| compound | case | theory | remark | result |
|---|---|---|---|---|
| bare TiN(100) slab | reaction [C4H9S]* + InMe3 → Me* + [C4H9S]InMe2 (InMe3 = trimethylindium) at a full inhibitor layer of butanethiol (bound by BuSH → C4H9S* + ½ H2; 5.6 per nm²), less one molecule per cell,, surface cell area 1.78 nm² | optB88-vdW//r2SCAN+rVV10 | not checked against measurements; from a constrained structure, not a true saddle; the products lie above the transition state; the reference layer relaxed to a lower form; the top may be a constrained point on the way into the layer | transition-state energy (relative to the separated reactants) -0.06 eV |
| Ru(0001) surface with a full monolayer of hydrogen adsorbed at fcc sites | reaction MoOCl4 → MoCl4* + O*, surface cell area 1.01 nm² | RPBE//r2SCAN+rVV10 | r2SCAN+rVV10 missed its lab check on barriers | transition-state energy (relative to the separated reactants) 2.56 eV |
| W (110), bare | triethylaluminium adsorbed on a full inhibitor layer of aniline (bound by aniline → C6H6N* + ½ H2; 2.7 per nm²), less one molecule per cell,, surface cell area 1.48 nm² | r2SCAN+rVV10 | not checked against measurements | molecular adsorption energy (negative if bound) -2.11 eV |
| hydroxylated m-ZrO2(-111) with 4.5 bridging OH/nm² | reaction O-[C3H9Si]* + HfCl4 → O-HfCl3* + [C3H9Si]Cl at a full inhibitor layer of (dimethylamino)trimethylsilane (bound by SiMe3(NMe2) + H* → SiC3H9* + C2H7N; 3.0 per nm²), 1.33 nm² periodic slab, gas held at 10 Pa | transition-state theory on ωB97M-V//r2SCAN+rVV10 | not checked against measurements; from a constrained structure, not a true saddle; the top may be a constrained point on the way into the layer; with estimated vibrations | Arrhenius activation energy of the reaction from the adsorbed state (250 °C) 0.74 eV; log10 of the rate constant of the reaction from the adsorbed state in s⁻¹ (250 °C) 3.4; log10 of the reaction probability per collision (250 °C) -10.3 |
| SiO2(101) (α-cristobalite, 4.9 surface Cl/nm²) | reaction MoCl5 → MoCl4(Cl)* + Cl* (in which the surface's Si-Cl bond parts, with what it took from the surface in brackets), surface cell area 1.63 nm² | optB88-vdW//r2SCAN+rVV10 | not checked against measurements | reaction energy (from the separated reactants to the adsorbed products) -0.53 eV |
| amorphous Al2O3 surface with an OH density of 7.2 nm⁻² | MoCl5 adsorbed on a full inhibitor layer of octylphosphonic acid (bound by OctPO3H2 → OctPO3H2*; 4.5 per nm²), less one molecule per cell,, 1.11 nm² periodic slab, gas held at 10 Pa | transition-state theory on HSE06-D3(BJ)//r2SCAN+rVV10 | not checked against measurements; one patch of a glass that a learned potential made; the reference layer relaxed to a lower form; the slab has a lower form; with estimated vibrations | log10 of the equilibrium fractional coverage by the intact molecule, ignoring reactions (400 °C) -5.2 |
| a-HfO2 (6.7 OH nm⁻²) holding the O-Ru(C5H5)* left by the reaction of bis(cyclopentadienyl)ruthenium with O-H*, which releases cyclopentadiene | H2 adsorbed, 1.19 nm² periodic slab, gas held at 10 Pa | transition-state theory on rev-vdW-DF2//r2SCAN+rVV10 | not checked against measurements; one patch of a glass that a learned potential made; the reference surface relaxed to a lower form | log10 of the equilibrium fractional coverage by the intact molecule, ignoring reactions (250 °C) -9.0 |
| Cu (111), bare | tetrakis(dimethylamido)hafnium adsorbed on a full inhibitor layer of 1,3-diisopropylimidazol-2-ylidene (bound by IiPr → IiPr*; 1.3 per nm²), surface cell area 1.48 nm² | transition-state theory on optB88-vdW//r2SCAN+rVV10 | not checked against measurements; with estimated vibrations | Arrhenius activation energy of molecular desorption (250 °C) 1.03 eV; log10 of the rate constant of molecular desorption in s⁻¹ (150 °C) 6.9; log10 of the rate constant of molecular desorption in s⁻¹ (250 °C) 9.2; log10 of the rate constant of molecular desorption in s⁻¹ (350 °C) 10.8 |
| (NH2 + H)/Si(100)-(2×1) (1 NH2 and 1 H per dimer, all NH2 on the same side of the row) | reaction [C4H9S]* + MoCl5 → Cl* + [C4H9S]MoCl4 at a full inhibitor layer of butanethiol (bound by BuSH + NH2* → C4H9S* + NH3; 3.4 per nm²), less one molecule per cell,, 1.18 nm² periodic slab, gas held at 10 Pa | transition-state theory on HSE06-D3(BJ)//r2SCAN+rVV10 | not checked against measurements; an unconfirmed saddle; its electronic state is in doubt; with estimated vibrations | log10 of the net rate per site in s⁻¹, ignoring competing reactions (250 °C) 0.3; log10 of the net rate per site in s⁻¹, ignoring competing reactions (400 °C) 0.1; log10 of the net rate per site in s⁻¹, ignoring competing reactions (550 °C) 0.0 |
| Mo(110)-(2×1)-O (0.5 ML, threefold hollow sites) | MoCl5 adsorbed on a full inhibitor layer of (dimethylamino)trimethylsilane (bound by SiMe3(NMe2) → SiC3H9* + C2H6N*; 1.1 per nm²), less one molecule per cell,, surface cell area 1.82 nm² | transition-state theory on rev-vdW-DF2//r2SCAN+rVV10 | not checked against measurements; with estimated vibrations | Arrhenius activation energy of molecular desorption (400 °C) 2.15 eV; log10 of the rate constant of molecular desorption in s⁻¹ (250 °C) -3.1; log10 of the rate constant of molecular desorption in s⁻¹ (400 °C) 1.6; log10 of the rate constant of molecular desorption in s⁻¹ (550 °C) 4.5 |